Computed values

## rutile MgF₂ (space group P4₂/mnm), oxygen-on-fluorine substitution
r²SCAN results
d_NN(O–Mg) at q = +1: 2.08 angstrom
off-centre displacement of the O atom at charge +1: 0.45 angstrom

## one Au atom on free-standing monolayer h-BN with a four-atom hole (one N and its three neighbours) whose 6 rim atoms are replaced by O, where it lands, in a periodic sheet of 68 atoms
HSE06+rVV10 on r2SCAN+rVV10 geometries results
highest occupied eigenvalue aligned to the electrostatic vacuum potential on the atom's side: -4.95 eV
LUMO level, with the atom-side vacuum level as zero: -3.19 eV

## initially unpassivated molybdenum (110) surface with bromine adsorbed to an areal density of 3.6 atoms/nm², 0.84 nm² supercell
r2SCAN+rVV10 results
remark: from a provisional projection
average Br–Mo ICOHP of added Br bonded to 3 Mo: -1.88 eV
⟨ICOBI⟩(Br–Mo), added Br, CN_Mo = 3: 0.30

## RhAl (space group Pm-3m), slip by 1/2[1-11] on the (110) plane, ε_xx = ε_yy = +2%, with x and y in the plane
RPBE on r2SCAN geometries results
remark: not checked against measurements
GSFE at full slip (normal relaxation only): 1248 mJ/m²

## Nb (space group Im-3m), free-standing [111] nanowire (d = 1.73 nm), 37 atoms in one repeat length
PBEsol on rescaled r2SCAN geometries results
remark: this method missed its lab check on elements' work functions
Φ: 4.28 eV

## clean W(110) surface, one impact of a neutral 25 eV Ar atom, normally incident on a substrate at 0 K, aimed 0.1 Å off the outermost tungsten atom, along a line 0.10 Å from top-layer tungsten and 1.48 Å from tungsten 2.1 Å beneath the top, when the projectile experiences its largest force
r²SCAN results
remark: not checked against measurements; one trajectory, not a mean
E_pot relative to the resting slab plus the isolated projectile: 21.42 eV

## interstitial H in loosely packed, low-density amorphous InGaZnO₄ (4.75 g/cm³), mean of O bonded to 1 In and 2 Ga
r²SCAN results
remark: a learned potential made the glass; not checked against measurements
ΔE vs the average O site for the +1 charge state: 0.18 eV

## dissociation of gaseous Ti(SiH₃)₄ into Ti(SiH₃)₃ and SiH₃
ωB97M-V//ωB97X-D3(BJ) results
remark: not checked against measurements
bond cleavage energy at 0 K: 1.57 eV

## reconstructed, initially bare β-Ga₂O₃(010) surface with 7.3 HCl/nm² adsorbed, removal of one surface atom as GaCl3(g), 1.37 nm² supercell
RPBE//r2SCAN+rVV10 results
remark: not checked against measurements; a rebuilt layer, which a real surface needn't reach; an upper bound
removal energy at the easiest site found, with any ligands taken from the surface: 0.22 eV

## Si(100)-(2×1), with one OH and one H on each dimer, and every OH on the same side of the row, reaction O-H* + MoO2Cl2 → O-MoO2Cl* + HCl (first ligand exchange), 1.18 nm² cell
r2SCAN+rVV10 results
transition-state interatomic distance of the H–Cl bond made in the reaction: 1.42 angstrom
transition-state interatomic distance of the Mo–O bond made in the reaction: 2.01 angstrom
transition-state interatomic distance of the O–H bond broken in the reaction: 1.39 angstrom
transition-state interatomic distance of the Mo–Cl bond broken in the reaction: 2.80 angstrom
lower limit of the transition-state imaginary frequency: 343 cm-1

## ZrSiTe (space group P4/nmm), structure optimized with r2SCAN
LAK + Boltzmann transport with a constant mean free path results
remark: the same calculation in r2SCAN missed its lab check; without dispersion, so weakly bound layers or chains may lie too far apart; so anisotropic that a polycrystal's value can lie far from the mean
apparent carrier concentration from the magnitude of the mean Hall coefficient at 295 K: 0.708 ×10²² cm⁻³
Hall-effect mobility at 295 K per nm of carrier mean free path: 3.03 cm²/Vs

## Si substituting for Ni at the Σ5 (210)[001] symmetric tilt grain boundary in fluorite NiSi2, substituting for Ni 2.1 Å from the boundary plane, one antisite atom per 1.30 nm²
r²SCAN results
remark: not checked against measurements; the antisite atom relaxes over 1 Å off that site
segregation energy E_seg (zero: solute substituting in bulk NiSi₂, negative: bound): -0.92 eV

## SiH₃Cl on an initially clean (110) surface of RuAl, undissociated, 1.00 molecules/nm²
r2SCAN+rVV10 results
remark: at best metastable, as a reacted form is lower in r2SCAN+rVV10
adsorbate net charge from Bader analysis: -0.01 e
Δφ upon adsorption: -0.64 eV

## amorphous SiO2 with 4.1 OH per nm², carrying the product of Ru(chd)(CO)3 → Ru(chd)(CO)2* + CO, reaction Ru(chd)(CO)2* + H2 → Ru(chd)(CO)2(H2) (which leaves the surface), 1.45 nm² periodic slab, gas held at 10 Pa
transition-state theory on HSE06-D3(BJ)//r2SCAN+rVV10 results
remark: not checked against measurements; a higher saddle may lie on the way; one patch of a glass that a learned potential made; the precursor's own reaction is doubtful; the slab has a lower form
Arrhenius E_a of the reaction from the adsorbed state at 250 °C: 0.21 eV
log k (base 10, k in s⁻¹) for the surface reaction from the adsorbed state at 250 °C: 9.6
log10 of the rate constant of the reverse reaction in s⁻¹ at 250 °C: 9.1
log10 of the reactive sticking coefficient at 250 °C: -3.0

## isolated neutral B–Re diatomic system, lowest state found, repulsive part of V(R), classical collision of moving Re with stationary B, lab-frame projectile energy
scalar-relativistic r2SCAN results
remark: not checked against measurements
nuclear stopping cross section per target atom at a projectile energy of 1823 eV: 475 eV Å²
nuclear stopping cross section per target atom at a projectile energy of 5468 eV: 837 eV Å²
nuclear stopping cross section per target atom at a projectile energy of 18225 eV: 1350 eV Å²
nuclear stopping cross section per target atom at a projectile energy of 54676 eV: 1850 eV Å²

## amorphous oxide of In and Zn in the atomic ratio 1:1, O atom (neighbours Zn at 1.97 Å (which has 3 O), Zn at 2.03 Å (4 O), In at 2.13 Å (5 O), In at 2.22 Å (6 O); 2.93 Å from the defect) at an O vacancy (charge +1; the missing O was bonded to 1 In and 2 Zn; nearest metals Zn at 1.7 Å, Zn at 1.9 Å, In at 2.1 Å, Zn at 3.4 Å and Zn at 3.5 Å)
HSE06 on r2SCAN geometries results
remark: not checked against measurements; a learned potential made the glass; this form is never the stable one in HSE06
isotropic hyperfine interaction constant of the ¹⁷O nucleus: -26.2 MHz
smallest-magnitude principal value of the ¹⁷O hyperfine tensor: -18.3 MHz
oxygen-17 principal hyperfine parameter A of intermediate magnitude: -18.5 MHz
largest-magnitude principal component of the oxygen-17 hyperfine interaction: -41.9 MHz

## a 4-atom Rh cluster on bare TiN(100), lowest flat-lying form
r2SCAN+rVV10 results
minimum intra-cluster Rh-Rh bond length: 2.62 angstrom
shortest adsorbate–N(surface) distance: 1.92 angstrom
Q_Bader of the cluster: -1.40 e
net spin magnetisation of the cluster by Hirshfeld partitioning: 0.4 μB
E_adh (vs. isolated cluster at its as-adsorbed geometry, positive if bound): 12.26 eV

## gas-phase reaction InMe2(OSiMe3) → InMe2 + OSiMe3
PBE0-D3(BJ) results
In-O bond length to the leaving ligand in the reactant: 2.006 angstrom
total Wiberg-Mayer bond order to the leaving ligand: 0.72
k_rel (relaxed force constant) of the bond undergoing dissociation: 261 N/m
atoms-in-molecules (AIM) charge on the leaving ligand in the reactant: -0.71 e
vertical electronic dissociation energy (unrelaxed fragments): 423 kJ mol⁻¹

## manganese at the Σ7 (21-30)[0001] symmetric tilt grain boundary in hcp ruthenium, one impurity atom per 0.61 nm²
r²SCAN results
remark: only its sign was checked against measurements; the host has moments that may be an artifact
change in Griffith work of interfacial separation per solute atom (Rice-Wang, negative if embrittling), solute kept at the site where cleavage finds it: -0.29 eV
W_sep(segregated) − W_sep(clean), as-cleaved solute position: -0.08 J/m²

## gas-phase reaction Al(MeCp)Cl2 → Al(MeCp)Cl + Cl
optB88-vdW//PBE0-D3(BJ) results
remark: not checked against measurements
molar enthalpy of reaction at 298 K: 450.4 kJ mol⁻¹

## amorphous 1:1:4 indium-gallium-zinc oxide, Zn atom (neighbours O at 2.02, 2.04, 2.08, 2.13, 2.35 and 2.36 Å; nearest metal Zn at 2.71 Å; 2.47 Å from the defect) at interstitial H (charge +1; as a hydroxyl; nearest metals Zn at 2.4 Å, Zn at 2.4 Å, Zn at 2.5 Å, Zn at 2.7 Å and Zn at 2.8 Å)
HSE06 on r2SCAN geometries results
remark: such values missed their lab check; a learned potential made the glass
⁶⁷Zn NQCC (C_Q): -17.4 MHz
EFG tensor asymmetry: 0.23

## pseudomorphic Re on Ag(111), 1 monolayer
r2SCAN+rVV10 results
electron work function: 5.89 eV
shortest adlayer–Ag(substrate) interatomic distance, first adlayer: 2.84 angstrom
Bader partial charge per atom in the first layer: 0.02 e
abs(m_s) per atom in the topmost layer, Hirshfeld partitioning: 0.42 μB
surface d-band center vs. E_F, top layer: -0.51 eV

## monoclinic ZrO₂ (space group P2₁/c), titanium-on-zirconium substitution, charge -2, spin 1, about C1 symmetry, nucleus: O with 3 Zr at 2.10 to 2.22 Å and 1 Ti at 2.25 Å, 2.25 Å from the atom with the most spin
r2SCAN on HSE06 geometries results
remark: in a test radical the isotropic part was over 25% off the all-electron value
isotropic part of the ¹⁷O hyperfine tensor: -0.19 MHz
electron–nuclear dipolar coupling constant T for ¹⁷O (A∥ = A_iso + 2T): -1.37 MHz

## gas-phase reaction SiMe(NMe2)3 + H2O → SiMe(NMe2)2(OH) + HNMe2
ωB97M(2)//PBE0-D3(BJ) results
remark: not checked against measurements; the barrier from the reactants' complex may be much higher
enthalpy of activation at 298 K (one step, relative to separated reactants): 91.5 kJ mol⁻¹